Task: estimate the r2SCAN result for V4Nb4Mo [I4/mmm].
Answer: density of electronic states g(E) within roughly 0.2 eV on either side of the Fermi level 1.374 states/eV per atom

Q: What does vdW-DF2 give for orthorhombic magnesium scandium oxide MgSc₂O₄ [Cmce, No. 64]?
A: The calculated energy band gap is 3.39 eV.

Q: What does r2SCAN give for MnP-type WP [Pnma]?
A: The density of electronic states g(E) within roughly 0.2 eV on either side of the Fermi level is 0.367 states/eV per atom.

Q: What does r2SCAN give for tetragonal Pt-Pd compound Pt₄Pd₅ [I4/mmm, No. 139]?
A: The density of electronic states g(E) within roughly 0.2 eV on either side of the Fermi level is 1.351 states/eV per atom.

Task: estimate the rev-vdW-DF2 result for tetragonal Zr-Au compound Zr₅Au₃ [P4/mmm, No. 123].
Answer: ΔEf -0.46 eV/atom

Q: What does PBEsol give for orthorhombic titanium tin oxide TiSn₃O₈ [Immm, No. 71] ((001)-plane biaxial strain: -2%)?
A: The calculated minimum direct energy gap is 2.199 eV.

Task: estimate the SOGGA11 result for P2O5 [P63/mmc].
Answer: hole conductivity effective mass (directional harmonic mean) 2.155 m0

Task: estimate the HSE06 result for monoclinic Mg-In-Al compound Mg₂InAl₂ [P2/m, No. 10] (remark: without LO-TO splitting).
Answer: highest optical phonon frequency at Γ 349 cm-1

Q: What does PBEsol give for Sc5RhZn4 [P4/mmm]?
A: The calculated energy band gap is 0.00 eV.

Q: What does MACE-MPA-0 (machine-learned potential) give for monoclinic lead hafnium zirconium oxide Pb₂Hf₂ZrO₈ [C2/m, No. 12]?
A: The lowest zone-centre optic mode frequency (negative when imaginary) is 68.01 cm-1.

Task: estimate the rev-vdW-DF2 result for monoclinic GeSbTe₃ [P2₁/m, No. 11] (remark: doubtful).
Answer: density of electronic states g(E) within roughly 0.2 eV on either side of the Fermi level 0.596 states/eV per atom

Task: estimate the HSE06 result for Mg5HgS4Se2 [P3m1].
Answer: unit-cell parameter a 4.122 angstrom, unit-cell edge length c 19.86 angstrom, density 3.457 g/cm^3, mean distance to the closest neighbouring atom 2.477 angstrom, min. Hg–1NN distance 2.546 angstrom and maximum first-shell Hg–neighbour separation r_max 2.671 angstrom

Q: What does r2SCAN+rVV10 give for trigonal Ga₅In₃N₇As [P3m1, No. 156]?
A: The density is 6.394 g/cm^3, the mean distance to the closest neighbouring atom is 2.020 angstrom, the unit-cell parameter a is 3.394 angstrom, the unit-cell edge length c is 22.54 angstrom and the average In-site bond length (4 nearest neighbors) is 2.129 angstrom.

Q: What does PBEsol give for rhombohedral tantalum tungsten boride Ta₃WB₃ [R3m, No. 160]?
A: The density of electronic states g(E) within roughly 0.2 eV on either side of the Fermi level is 0.429 states/eV per atom.

Task: estimate the SevenNet-l3i5 (machine-learned potential) result for hexagonal Mg-Zn-Al compound Mg₂ZnAl [P6₃/mmc, No. 194] (remark: without LO-TO splitting).
Answer: highest optical phonon frequency at Γ 271 cm-1

Q: What does vdW-DF2 give for Mn2CoZnC [P4/mmm]?
A: The calculated energy band gap is 0.00 eV.

Task: estimate the HSE06 result for triclinic TeSe₃O [P1, No. 1] (+1.5% uniaxial strain parallel to [010]).
Answer: calculated minimum direct energy gap 1.977 eV

Task: estimate the LAK result for triclinic BaNa₂GeSSe₃ [P1, No. 1].
Answer: calculated minimum direct energy gap 2.474 eV

Task: estimate the HSE06 result for monoclinic ordered KBr₀.₈I₀.₂ [C2/m, No. 12] (remark: doubtful: it includes the strain energy of another functional's geometry).
Answer: ΔEf -1.87 eV/atom

Task: estimate the r2SCAN+SOC result for rhombohedral Sc-Au-Cu-Zn compound Sc₄AuCu₂Zn [R3̄m, No. 166].
Answer: density of electronic states g(E) within roughly 0.2 eV on either side of the Fermi level 0.663 states/eV per atom

Q: What does WC give for Heusler Co₂MnGa (-2.4% uniaxial strain parallel to [110])?
A: The density of electronic states g(E) within roughly 0.2 eV on either side of the Fermi level is 0.531 states/eV per atom, the average band velocity magnitude at EF is 1.906 10⁵ m/s, the spin polarization ratio near the Fermi energy is 79.13 %, the largest on-site spin moment is 2.542 μB, the magnetocrystalline anisotropy energy (MAE, easy axis positive) is -0.012 meV atom⁻¹ and the Ku is -0.171 MJ/m³.
As measured, unstrained Co2MnGa (L21, Fm-3m) has an ordered moment of 3 μB (for Mn).

Task: estimate the r2SCAN result for orthorhombic barium bismuth copper sulfide BaBiCuS₃ [Cmcm, No. 63].
Answer: ΔEf -1.10 eV/atom

Task: estimate the GAM result for triclinic C₂₆H₃₄N₄ [P1̄, No. 2] (at 2 GPa) (remark: doubtful).
Answer: hole conductivity effective mass (directional harmonic mean) 1.755 m0

Q: What does r2SCAN give for cubic Mg-La-Fe compound MgLa₃Fe [Pm3̄m, No. 221]?
A: The cell volume per atom is 30.4 Å^3/atom.

Task: estimate the HSE06 result for tetragonal Rb₂TeCl₄I₂ [I4/m, No. 87].
Answer: calculated minimum direct energy gap 2.952 eV and hole conductivity effective mass (directional harmonic mean) 1.750 m0

Task: estimate the PBEsol result for cubic V-Rh compound VRh₃ [Pm3̄m, No. 221] ((001)-plane biaxial strain: +1.6%).
Answer: average band velocity magnitude at EF 4.735 10⁵ m/s, strain energy Es 9.490 meV atom⁻¹ and average in-plane stress (tensile positive) 7.123 GPa

Q: What does rev-vdW-DF2 give for rhombohedral In₃GaSe₃S [R3m, No. 160] (shear strain of +3.6% between the [112̄0] and [0001] directions)?
A: The calculated energy band gap is 0.24 eV.

Task: estimate the r2SCAN+D3(BJ) result for trigonal platinum zinc germanide Pt₂ZnGe₂ [P3̄m1, No. 164].
Answer: cell volume per atom 16.5 Å^3/atom

Q: What does rVV10 give for monoclinic C₅FeO₅ [C2/c, No. 15] (at 2 GPa) (remark: doubtful: two programs disagree under rVV10)?
A: The effective mass of electrons is 4.39 m0.

Q: What does HSE06 give for cubic cadmium tin telluride Cd₃SnTe₄ [Pm3̄m, No. 221] (shear strain of +1.5% between the [110] and [001] directions)?
A: The calculated energy band gap is 0.00 eV.

Q: What does HSE06+D3(BJ) give for monoclinic VMo₃S₇Se [Cm, No. 8] (-1% uniaxial strain parallel to [001])?
A: The density of electronic states g(E) within roughly 0.4 eV on either side of the Fermi level is 0.193 states/eV per atom, the strain energy Es is 1.257 meV atom⁻¹ and the stress along the uniaxial loading direction (positive for tension) is -2.403 GPa.

Q: What does r2SCAN give for tetragonal indium gallium titanium phosphide InGa₂TiP₄ [P4̄2m, No. 111]?
A: The cell volume per atom is 22.2 Å^3/atom.